DFT results

Crystal & System & Method & Remark & Result \\
\hline
Ir(MeCp)(cod) adsorbed on Ir(111) precovered with 0.6 (MeCp) per nm² & 1.61 nm² cell, cod: 1,5-cyclooctadiene & rev-vdW-DF2 & - & max. Ir-C bond length (adsorbate) 2.31 Å; maximum C-C bond length within the adsorbate 1.54 Å \\
monoclinic P21/c HfO2 with uncompensated V_O on 1.56% of the O sites & epitaxially constrained to the polar phase's -2% biaxially strained (001) plane, in its own most stable orientation, Hf32O63 cell & HSE06 on r2SCAN+rVV10 geometries & not checked against measurements & highest occupied electronic level measured from that of the polar Pca2_1 film, with energies lined up at the anions -0.03 eV; E_CBM − E_CBM(polar Pca21 film), aligned at the anions -0.20 eV \\
GaAs (F-43m) with C on 3.12% of the As sites (6.9×10²⁰ cm⁻³) & periodic array of neutral dopants, at the undoped r2SCAN lattice & DFT-r2SCAN & not checked against measurements & difference in Fermi level depth in the valence band (with SOC minus without, undoped host, rigid bands, equal hole count) 0.097 eV \\
c-Si & substitutional iron atom (Fe_Si), μ_tot(q = +1) = 3 μB, μ_tot(q = 0) = 4 μB & HISS + one-dimensional multiphonon theory with HSE06 coupling & a lower electronic state was found; the spin is unsure; from an extrapolated curve; such values missed their lab check badly, and real capture can be far faster & hole capture cross section by direct multiphonon emission at 300 K for the defect in charge state 0 1.9e-14 cm² \\
CH2NH2(a) → CHNH2(a) + H(a) on the Ru(10-11) facet & - & rev-vdW-DF2 & this method missed its lab check & activation energy from the adsorbed reactant 0.34 eV \\
CH2NH(a) → CHNH(a) + H(a) on the W(110) facet & - & harmonic transition-state theory on r2SCAN+rVV10//rev-vdW-DF2 & the same calculation in rev-vdW-DF2 missed its lab check on barriers & log10 of the forward rate constant in s⁻¹ at 200 °C 10.9; log10 of the forward rate constant in s⁻¹ at 300 °C 11.3; log10 of the forward rate constant in s⁻¹ at 400 °C 11.6; log10(k_rev/s⁻¹) at 300 °C, per site at unit coverages 2.8; log10 of the reactive sticking coefficient at 300 °C 0.0 \\
amorphous Al2O3 with 7.2 OH per nm² & full inhibitor layer of hexafluoroacetylacetone (enol) (bound by Hhfac + OH* → C5HO2F6* + H2O), 1.11 nm² cell, 2.7 molecules per nm² & r2SCAN+rVV10 & one patch of a glass that a learned potential made; the slab has a lower form & mean O-Al bond length to the surface 1.84 Å; mean Bader charge of the largest adsorbed fragment of a molecule -0.90 e; change in cell dipole moment relative to the uninhibited surface, positive with the positive end outward -0.45 e Å \\
dried amorphous SiO2 with strained, exposed Si sites, 1.4 free OH/nm² and adsorbed HCl & non-dissociative adsorption, θ = 0.69 nm⁻² & r2SCAN+rVV10 & this method missed its lab check; one small patch, and a learned potential made the glass; the surface is metastable, as it has a lower form & adsorption energy E_ads (negative = exothermic) -0.49 eV \\
w-AlN & rhenium replacing aluminum (Re_Al) & DD-RSH-CAM & - & distance between Re and its nearest neighbor N in the +4 charge state 1.80 Å; off-center distance of the Re dopant, charge state +4 0.03 Å; distance between Re and its nearest neighbor N in the +3 charge state 1.84 Å; off-center distance of the Re dopant, charge state +3 0.07 Å; distance between Re and its nearest neighbor N in the +2 charge state 1.90 Å; off-center distance of the Re dopant, charge state +2 0.11 Å \\
near-interfacial C_i defect in the SiO2-on-4H-SiC(1-100) structure & 0.1 Å into the amorphous SiO2 from interface 1, bonded to 1 C + 1 O + 1 Si at charge +2, bonded to 1 C + 3 Si at charge -2 & DFT-HSE06 & one site in one model & net spin moment of the cell at charge -2 0.00 Bohr magnetons; distance from the C atom to its nearest bonded neighbour, C, charge state -2 1.532 Å; IAO charge of the C atom, charge state -2 -0.97 e \\
a shorted capacitor of tetragonal (P4mm) KNbO3 (001) between Au(001) electrodes & 17 cation planes thick, ending in NbO2, fcc Au strained to fit the film, abrupt single-domain model, planes counted from the interface that the polarization points away from & r2SCAN+rVV10 & not checked against measurements & layer-averaged cation Bader charge (cation layer 13) 2.83 e; layer-averaged cation Bader charge (cation layer 14) 0.83 e; layer-averaged cation Bader charge (cation layer 15) 2.84 e; layer-averaged cation Bader charge (cation layer 16) 0.83 e; layer-averaged cation Bader charge (cation layer 17) 2.77 e \\
amorphous Si3N4 film surface with NH2 and NH site densities of 4.3 and 4.3 nm⁻², respectively & MoO2Br2 adsorbed on a full inhibitor layer of acetylacetone (enol) (bound by Hacac + NH2* → C5H7O2* + NH3; 3.4 per nm²), less one molecule per cell,, surface cell area 1.16 nm², p = 10 Pa & transition-state theory on optB88-vdW//r2SCAN+rVV10 & not checked against measurements; one patch of a glass that a learned potential made; the slab has a lower form; with estimated vibrations & log10(θ) at adsorption-desorption equilibrium for the intact molecule, 400 °C, reactions ignored -5.6 \\
amorphous multicomponent oxide with In, Ga and Zn cations in a mole ratio of 1:1:2 & Ga atom (bonded to 4 O at 1.78 to 1.95 Å), defect-free, melt-quenched sample 6 & r2SCAN with semicore states & such values missed their lab check; a learned potential made the glass & nuclear quadrupole coupling constant C_Q of ⁷¹Ga 26.3 MHz \\
Ca + Rh system (two neutral atoms in free space) & energies in the center-of-mass system, collision at zero impact parameter, lowest state found & scalar-relativistic ωB97M-V & not checked against measurements & minimum approach distance at an energy of 1 eV 1.691 Å; minimum approach distance at an energy of 3 eV 1.605 Å; minimum approach distance at an energy of 10 eV 1.449 Å; minimum approach distance at an energy of 30 eV 1.260 Å; minimum approach distance at an energy of 100 eV 1.018 Å; minimum approach distance at an energy of 300 eV 0.803 Å \\
a-InGaZnO4 (cooling rate 3 K/ps) & O atom (bonded to 1 In and 2 Zn; 1.68 Å from the defect) at interstitial H (charge +1; as a hydroxyl; nearest metals Zn at 2.4 Å, Zn at 2.4 Å, In at 2.6 Å, Zn at 2.7 Å and In at 2.9 Å) & HSE06 on r2SCAN geometries & such values missed their lab check; a learned potential made the glass & ¹⁷O quadrupolar coupling constant C_Q -3.67 MHz \\
RhCl3···CH3OH precursor complex on the gas-phase protolysis pathway to Rh(CH3O)Cl2 + HCl & total electron spin 0 & ωB97X-D3(BJ) & - & scissile Rh–Cl bond distance 2.19 Å; Rh-Cl MBO (bond broken on reaction) 1.01; scissile H–O bond distance 0.97 Å; H-O MBO (bond broken on reaction) 0.92; rhodium–oxygen distance for the bond that the reaction forms 2.14 Å; MBO of the Rh–O bond that forms in the reaction 0.32 \\
clean Mo(110) surface & surface Mo atom (bonded to 10 Mo, and to 2 C of the adsorbate; 0.2 Å above the adsorbate-free surface's top heavy atom) beside intact adsorbed pyrrole, coverage 0.89 × 10¹⁴ cm⁻² & r2SCAN+rVV10 & - & shortest Mo-Mo bond distance 2.67 Å; maximum Mo–Mo bond length 3.23 Å; shortest Mo(surface)–C(adsorbate) bond length 2.45 Å; Mo-C bond length to adsorbate (max) 2.46 Å \\
CH3NCH2 adsorbed on Al/Co-terminated CoAl(110) & - & rev-vdW-DF2 & - & max. C-N bond length (adsorbate) 1.47 Å \\
polar orthorhombic (Pca21) HfO2 & (011) thin film, -3% biaxial misfit strain, collective polarization reversal with O²⁻ moving across the cation layers, via space group Pbcm & r2SCAN+rVV10 & this method missed its lab check; real films switch at far lower fields & homogeneous-switching coercive field from the path's steepest slope, forward 16.8 MV/cm; intrinsic Ec from the steepest slope of the path (backward) 16.8 MV/cm \\
Ge0.875Sn0.125(001) 2×1 surface with spectator H adatoms away from the reaction site, its in-plane lattice fixed to that of Ge (−1.9% strain) & reaction Cl* + H* → HCl(g) (recombinative desorption) at the two atoms of one dimer (Ge-Cl and Ge-H), in-plane supercell area 2.56 nm² & HSE06-D3(BJ)//r2SCAN+rVV10 & r2SCAN+rVV10 missed its lab check on barriers; one random arrangement of the alloy & activation energy Ea 1.75 eV; reverse barrier height with respect to the products in their adsorbed state 0.05 eV; overall energy barrier including desorption (largest rise from any state to a later one) 1.94 eV \\
wurtzite GaN in which Mg replaces 4.17% of the cations and O replaces 4.17% of the anions & stress-free, Ga46Mg2N46O2 SQS supercell, one configuration & DFT (LDA) & not checked against measurements & ε⊥(0) relative to c at fixed strain 9.66; κ33 (static, fixed strain) 10.76 \\
Sb-doped 3C-SiC (F-43m, 7.6×10²⁰ cm⁻³, 1.56% of Si sites substituted) & periodic neutral impurities, r2SCAN lattice of the undoped host, spin-orbit coupling neglected & DFT-r2SCAN & not checked against measurements & Fermi level position above the CBM (pristine host, same electron density, compensating jellium) 0.422 eV \\
polar Pca2₁ Hf0.5Zr0.5O2 containing Ca on 3.12% of cation sites together with compensating O-site vacancies on 1.56% of O sites & film orientation (111), biaxial strain -2%, alloy model: one Zr16Hf15CaO63 SQS, domain state: single, tensor axes: 1 = long axis, 3 = P direction from the fluorite reference & DFT (LDA) & not checked against measurements & clamped-film piezoelectric coefficient d33,f along the film normal -3.43 pm/V \\
the gas-phase dissociation PH2(SiH3)⁻ → PH2⁻ + SiH3 & - & ωB97M-V//ωB97X-D3(BJ) & not checked against measurements; the ion is at best metastable & dissociation energy at 0 K 1.21 eV \\
H + He system (two neutral atoms in free space) & lowest state found, classical two-body scattering using the repulsive portion of V(R), COM collision energy & scalar-relativistic Hartree-Fock & not checked against measurements & σMT(E = 100 eV) 0.120 Å²; σMT(E = 300 eV) 0.0329 Å² \\
SiClOCH3(a) → CH3O(a) + SiCl(a) at the Si-terminated NbSi2(10-12) surface & - & r2SCAN+rVV10//rev-vdW-DF2 & not checked against measurements & ΔE_rxn (species adsorbed separately) -0.66 eV \\
neutral complex [Si(C3H3O4)(OH)3(H2O)] in water & trigonal bipyramidal, singlet, ligand bound by 1 carboxyl O, protonated at carboxyl O; ligand, in any protonation state: malonate & ωB97M-V/SMD//B3LYP-D4 with 12 explicit outer waters & - & summed IAO partial charge of the outer waters 0.19 e \\
dissociation of SiH2OC(CH3)(CHC(CH3)(O))* into acac* and SiH2* on Si-terminated NiSi2(111) & acac: acetylacetonate & r2SCAN+rVV10//rev-vdW-DF2 & the same calculation in rev-vdW-DF2 missed its lab check & activation energy from the adsorbed reactant 1.28 eV \\
COH(ads) → CO(ads) + H(ads) on Si-terminated Mo5Si3(110) & - & rev-vdW-DF2 & not checked against measurements & ΔE_rxn (species adsorbed separately) -0.81 eV \\
reaction dmbd* → CH3C(CH)C(CH2)CH3* + H* on Ru/Si-terminated CsCl-type RuSi(110) & dmbd: 2,3-dimethylbutadiene & harmonic transition-state theory on rev-vdW-DF2 & this method missed its lab check on barriers & log10 of the forward rate constant in s⁻¹ at 200 °C 1.5; log10 of the forward rate constant in s⁻¹ at 300 °C 3.5; log10 of the forward rate constant in s⁻¹ at 400 °C 4.9; log10(k_rev/s⁻¹) at 300 °C, per site at unit coverages 5.9; log10 of the reactive sticking coefficient at 300 °C -2.5 \\
gas-phase dissociative electron attachment e⁻ + ZrCp2Me → ZrCp2 + CH3⁻ & - & B2GP-PLYP-D3(BJ)//ωB97X-D3(BJ) & not checked against measurements & thermochemical threshold at 0 K 2.98 eV \\
gaseous GeMeI2⁻ & singlet, anion of: diiodo(methyl)germanium & ωB97X-D3(BJ) & - & r(Ge-C) 2.012 Å; center-to-ligand Ge-I separation 2.673 Å; angle C-Ge-I 94 degrees; θ(I–Ge–I) 99 degrees \\